First-principles data

We ran DFT (LDA) on MoSi2-type Au2Al (+3% biaxial strain in the (110) plane) and found that its near-Fermi-level density of states (DOS, window half-width ≈ 0.2 eV) is 0.218 states/eV per atom, its average band velocity magnitude at EF is 11.98 10⁵ m/s and its average in-plane stress (tensile positive) is 4.118 GPa.
We ran hybrid DFT (HSE06) on Ti3ZnAl3Si2 (P-62m, #189) and found that its near-Fermi-level density of states (DOS, window half-width ≈ 0.2 eV) is 0.506 states/eV per atom.